DFT results

## rhombohedral ordered YSb$_{0.2}$P$_{0.8}$ in R$\bar{3}$m
r²SCAN results
states at Fermi level with spin-orbit coupling: 0.15 per eV per atom

## tetragonal Co$_{5}$Ni$_{4}$ in I4/mmm
r²SCAN results
mean Bader charge (Co): 0.11 e
mean Bader charge (Ni): -0.13 e

## K2BiUO6 in P4/m
r²SCAN results
electron density of states mass: 3.5 m_e
effective density of conduction states at 300 K: 1.7e+20 per cm³
distance to the next conduction band: 0.16 eV
hole mass: 2.6 m_e
hole density of states mass: 5.7 m_e
effective density of valence states at 300 K: 3.4e+20 per cm³

## tetragonal Tl$_{4}$NpO$_{5}$ in I4/m
r²SCAN results
electron mass (in the ab plane): 11 m_e
electron mass (along c): 1.6 m_e